Simulation summary

Q: What does the Bethe-Salpeter equation (on r2SCAN's bands) give for TaNbNF7 (Ima2)?
A: The S1 exciton binding energy (BSE) is 1.669 eV, the energy of the first bright exciton relative to the lowest singlet exciton is 151 meV, the E(first non-dark singlet) − E(S1) is 151 meV, the total oscillator strength density of the lowest-lying bright exciton is 2.56 per nm³, the oscillator strength of the first bright exciton along its strongest polarization direction is 7.7 per nm³ and the exciton singlet–triplet splitting is 98.0 meV.

Task: estimate the the Bethe-Salpeter equation (on r2SCAN's bands) result for AsSBr (#33).
Answer: S1 exciton binding energy (BSE) 0.377 eV, energy of the first bright exciton relative to the lowest singlet exciton 0.000 meV, total oscillator strength density of the lowest-lying bright exciton 0.33 per nm³, oscillator strength of the first bright exciton along its strongest polarization direction 1.0 per nm³ and exciton singlet–triplet splitting 141.1 meV

Task: estimate the the Bethe-Salpeter equation (on r2SCAN's bands) result for CsSnF3 (cesium tin fluoride) (#160) (gap: HSE06).
Answer: S1 exciton binding energy (BSE) 0.843 eV, energy of the first bright exciton relative to the lowest singlet exciton 0.000 meV, total oscillator strength density of the lowest-lying bright exciton 4.49 per nm³, oscillator strength of the first bright exciton along its strongest polarization direction 6.7 per nm³ and exciton singlet–triplet splitting 924.6 meV

Q: What does the Bethe-Salpeter equation (on r2SCAN's bands) give for KH4ClF4 (#121) (gap: G0W0)?
A: The S1 exciton binding energy (BSE) is 1.937 eV, the energy of the first bright exciton relative to the lowest singlet exciton is 0.000 meV, the E(first non-dark singlet) − E(S1) is 0.000 meV, the total oscillator strength density of the lowest-lying bright exciton is 0.79 per nm³, the oscillator strength of the first bright exciton along its strongest polarization direction is 2.4 per nm³ and the exciton singlet–triplet splitting is 273.9 meV.

Task: estimate the the Bethe-Salpeter equation (on r2SCAN's bands) result for CdB21N21 (P-6) (gap: G0W0).
Answer: S1 exciton binding energy (BSE) 1.165 eV, energy of the first bright exciton relative to the lowest singlet exciton 0.000 meV, E(first non-dark singlet) − E(S1) 0.000 meV, total oscillator strength density of the lowest-lying bright exciton 2.13 per nm³, oscillator strength of the first bright exciton along its strongest polarization direction 3.2 per nm³ and exciton singlet–triplet splitting 1643.8 meV

Task: estimate the the Bethe-Salpeter equation (on r2SCAN's bands) result for Y2ONF (#164).
Answer: S1 exciton binding energy (BSE) 0.769 eV and exciton singlet–triplet splitting 236.8 meV

Q: What does the Bethe-Salpeter equation (on r2SCAN's bands) give for Na2Sb2B2O7 (#164) (gap: G0W0)?
A: The S1 exciton binding energy (BSE) is 0.675 eV, the energy of the first bright exciton relative to the lowest singlet exciton is 21 meV, the total oscillator strength density of the lowest-lying bright exciton is 0.50 per nm³, the oscillator strength of the first bright exciton along its strongest polarization direction is 0.7 per nm³ and the exciton singlet–triplet splitting is 384.4 meV.

Task: estimate the the Bethe-Salpeter equation (on r2SCAN's bands) result for Ba2NiTiO6 (#164).
Answer: S1 exciton binding energy (BSE) 1.429 eV, E(first non-dark singlet) − E(S1) 659 meV and exciton singlet–triplet splitting 487.6 meV

Task: estimate the the Bethe-Salpeter equation (on r2SCAN's bands) result for Sr2PbO3 (#71).
Answer: S1 exciton binding energy (BSE) 0.395 eV, energy of the first bright exciton relative to the lowest singlet exciton 0.000 meV, total oscillator strength density of the lowest-lying bright exciton 0.61 per nm³, oscillator strength of the first bright exciton along its strongest polarization direction 1.8 per nm³ and exciton singlet–triplet splitting 148.6 meV

Q: What does the Bethe-Salpeter equation (on r2SCAN's bands) give for AgOCN (silver cyanate) (#11)?
A: The S1 exciton binding energy (BSE) is 0.791 eV, the energy of the first bright exciton relative to the lowest singlet exciton is 370 meV, the E(first non-dark singlet) − E(S1) is 370 meV, the total oscillator strength density of the lowest-lying bright exciton is 0.38 per nm³, the oscillator strength of the first bright exciton along its strongest polarization direction is 1.1 per nm³ and the exciton singlet–triplet splitting is 383.7 meV.

Q: What does the Bethe-Salpeter equation (on r2SCAN's bands) give for Tl2HfCl6 (thallium hafnium chloride) (#225)?
A: The S1 exciton binding energy (BSE) is 1.233 eV, the energy of the first bright exciton relative to the lowest singlet exciton is 307 meV, the total oscillator strength density of the lowest-lying bright exciton is 2.56 per nm³, the oscillator strength of the first bright exciton along its strongest polarization direction is 2.6 per nm³ and the exciton singlet–triplet splitting is 190.3 meV.

Task: estimate the the Bethe-Salpeter equation (on r2SCAN's bands) result for KBaCl3 (#156) (gap: G0W0).
Answer: S1 exciton binding energy (BSE) 1.251 eV, energy of the first bright exciton relative to the lowest singlet exciton 41 meV, total oscillator strength density of the lowest-lying bright exciton 0.17 per nm³, oscillator strength of the first bright exciton along its strongest polarization direction 0.2 per nm³ and exciton singlet–triplet splitting 258.2 meV

Q: What does the Bethe-Salpeter equation (on r2SCAN's bands) give for BaI2 (barium iodide) (#160) (gap: HSE06)?
A: The S1 exciton binding energy (BSE) is 1.173 eV, the energy of the first bright exciton relative to the lowest singlet exciton is 496 meV, the total oscillator strength density of the lowest-lying bright exciton is 0.95 per nm³, the oscillator strength of the first bright exciton along its strongest polarization direction is 2.9 per nm³ and the exciton singlet–triplet splitting is 107.1 meV.

Task: estimate the the Bethe-Salpeter equation (on r2SCAN's bands) result for K2SO4 (Pnma) (gap: G0W0).
Answer: S1 exciton binding energy (BSE) 1.335 eV, E(first non-dark singlet) − E(S1) 79 meV and exciton singlet–triplet splitting 214.1 meV

Q: What does the Bethe-Salpeter equation (on r2SCAN's bands) give for Sc2Br5Cl (#8)?
A: The S1 exciton binding energy (BSE) is 0.971 eV, the energy of the first bright exciton relative to the lowest singlet exciton is 133 meV and the exciton singlet–triplet splitting is 59.8 meV.

Q: What does the Bethe-Salpeter equation (on r2SCAN's bands) give for ZrSF2 (#12)?
A: The S1 exciton binding energy (BSE) is 0.879 eV, the energy of the first bright exciton relative to the lowest singlet exciton is 59 meV, the E(first non-dark singlet) − E(S1) is 59 meV, the total oscillator strength density of the lowest-lying bright exciton is 0.60 per nm³, the oscillator strength of the first bright exciton along its strongest polarization direction is 1.8 per nm³ and the exciton singlet–triplet splitting is 91.9 meV.